RPBE gives Zr [P6_3/mmc] (in shear on (0001) along [1-100], other stresses relaxed) a true shear stress (at 17.5% shear strain) of 3.19 GPa and a true shear stress (at 21% shear strain) of 1.97 GPa. HSE06 ΔSCF on r2SCAN+rVV10 geometries gives a surface Si atom (bonded to 3 Si, and to Zr of the adsorbate; 0.1 Å below the adsorbate-free surface's top heavy atom; one of 2 alike) beside intact adsorbed Zr(NEtMe)4 on adsorbate-free Si(100) with buckled Si-Si dimers in a p(2×2) arrangement (coverage 0.42 per nm²) (remark: its lab check passed, but had no case like this; partly dissociated, with a bond stretched by over 18%) a core-level Si 2p3/2 binding energy (from the vacuum level of the adsorbate-free surface, calibrated to one measured line) of 103.50 eV and a core-level Si 2p3/2 binding-energy shift (relative to the substrate's own line) of -0.79 eV. HSE06 predicts that sulfur at the oxygen position (S_O) in rutile SnO2 [P4_2/mnm] (charge +1, spin 1/2, about C2v symmetry, nucleus: O with 3 Sn at 2.06 to 2.08 Å, 2.98 Å from the atom with the most spin, mean of 4 alike) (remark: this charge is never the stable one) has a net p spin on the atom (in its PAW sphere) of 0.025 electrons. HSE06 on r2SCAN geometries predicts that an O atom (bonded to 1 In, 2 Ga and 1 Zn; 3.63 Å from the defect) at an O vacancy (charge 0; the missing O was bonded to 1 In, 1 Ga and 1 Zn; nearest metals In at 2.3 Å, Zn at 2.3 Å, Ga at 2.6 Å, Ga at 2.6 Å and Zn at 3.2 Å) in amorphous InGaZnO_x (In/Ga/Zn molar ratio 1/4/1) (remark: such values missed their lab check; a learned potential made the glass; it may ionize in a larger cell; includes a lasting rearrangement of the glass) has a quadrupole coupling C_Q of ¹⁷O of 3.77 MHz. HISS gives the O-site Cl dopant in amorphous InGaZnO (In/Ga/Zn = 3/2/1) (at an O site originally bonded to Ga at 1.88 Å, Zn at 1.98 Å, In at 2.36 Å, In at 2.58 Å) (remark: a learned potential made the glass; not checked against measurements; one site in one model) a Fermi level, counted upwards from the conduction band minimum, at which the ion takes two electrons and parts into a neutral O vacancy and a distant ion (charge +1) of 0.84 eV. r2SCAN gives a Ga atom (bonded to 4 O; 3.31 Å from the defect) at an O vacancy holding one H (charge +1; as H on metal; the missing O was bonded to 2 In, 1 Ga and 1 Zn; nearest metals In at 2.0 Å, Zn at 2.1 Å, In at 2.4 Å, Ga at 3.0 Å and Ga at 3.3 Å) in amorphous In-Ga-Zn oxide (In:Ga:Zn = 1:3:2) (remark: such values missed their lab check; a learned potential made the glass) a quadrupole coupling C_Q of ⁷¹Ga of -14.7 MHz and a field-gradient asymmetry η of 0.02. r2SCAN on r2SCAN+rVV10 geometries predicts that an N atom (in C9H23HfN3; bonded to 2 C and Hf, and to Hf of the surface; one of 2 alike) of the adsorbed product of the step O-Hf(NEtMe)3* + O → O-Hf(NEtMe)2(NMeCHMe)* + OH (earlier: Hf(NEtMe)4 binds at O-H and loses NEtMe as HNEtMe) on hydroxylated m-HfO2(-111) slab with 2.3 singly coordinated and 2.3 bridge-bonded OH groups per nm² of surface (coverage 0.76 per nm²) (remark: the product may have lower forms) has a Bader charge of N (ground state) of -1.30 e, a Bader charge of N (with the core hole, counting its charge) of -1.21 e, an adsorbate's gain of Bader electrons with the core hole (which overstates the charge transfer) of 0.20 and a range of the initial-state N 1s shifts over the like atoms (highest less lowest) of 0.12 eV. PBEsol predicts that the band of the antisymmetric deformation of CH3 bonded to O (2 modes per cell) at the reacting site after the step O-H* + SiMe3(OMe) → O-SiMe2(OMe)* + CH4 on α-cristobalite SiO2(101) with 4.9 single silanols per nm² (1.6 nm² cell) (remark: such values missed their lab check in r2SCAN+rVV10; the product may have lower forms) has a harmonic wavenumber (intensity-weighted mean) of 1425 cm-1.